Computed values

Gallium-site niobium in GaN (charge +1, spin 1/2, about C1 symmetry, nucleus: Ga with 4 N at 1.94 to 1.97 Å, 3.29 Å from the atom with the most spin) was studied in r²SCAN on HSE06 geometries (remark: the isotropic part lacks core polarization; in a test radical the isotropic part was over 25% off the all-electron value), where its ⁶⁹Ga isotropic hyperfine coupling equals 98.2 MHz and its dipolar hyperfine coupling T(⁶⁹Ga) (A∥ = A_iso + 2T) equals 4.48 MHz.

A lithium–lithium defect pair (Liᵢ–Li_Ga) in β-Ga₂O₃ (C2/m, #12) (charge 0, spin 1/2, on the Ga site with 4 O at a mean 1.84 Å, about C1 symmetry, nucleus: Ga with 4 O at 1.82 to 1.87 Å, 3.26 Å from the atom with the most spin) was studied in DD-PBE0 on HSE06 geometries (remark: a lower, rearranged state exists; the isotropic part lacks core polarization), where its ⁶⁹Ga isotropic hyperfine coupling equals -16.0 MHz and its dipolar hyperfine coupling T(⁶⁹Ga) (A∥ = A_iso + 2T) equals 0.48 MHz.

Within r²SCAN on HSE06 geometries, a hydrogen–sulfur defect pair (Hᵢ–S_As) in AsGa (charge +1, spin 1/2, about C3v symmetry, nucleus: Ga with 4 As at 2.44 to 2.45 Å, 6.78 Å from the atom with the most spin, mean of 3 alike) (remark: this charge is never the stable one; the isotropic part lacks core polarization; in a test radical the isotropic part was over 25% off the all-electron value) is found to have a ⁶⁹Ga isotropic hyperfine coupling of 45.1 MHz and a dipolar hyperfine coupling T(⁶⁹Ga) (A∥ = A_iso + 2T) of 4.24 MHz.